{"compound": "GaScSe2Te", "space_group": "R3m, No. 160", "method": "PBE+D3(BJ)", "lowest q = 0 optical phonon frequency ν_opt (minus sign if imaginary) [cm-1]": -44.87}
{"compound": "AlGaInP3", "space_group": "P3m1, No. 156", "method": "SevenNet-0 (machine-learned potential)", "lowest q = 0 optical phonon frequency ν_opt (minus sign if imaginary) [cm-1]": 60.48}
{"compound": "ordered Hf0.5Ti0.5Br4", "space_group": "P2, No. 3", "method": "PET-MAD-S 1.6+D3(BJ) (machine-learned potential)", "lowest q = 0 optical phonon frequency ν_opt (minus sign if imaginary) [cm-1]": 34.46}
{"compound": "In3Li", "space_group": "Pm-3m, No. 221", "method": "PET-MAD-S 1.6 (machine-learned potential)", "lowest q = 0 optical phonon frequency ν_opt (minus sign if imaginary) [cm-1]": 59.67}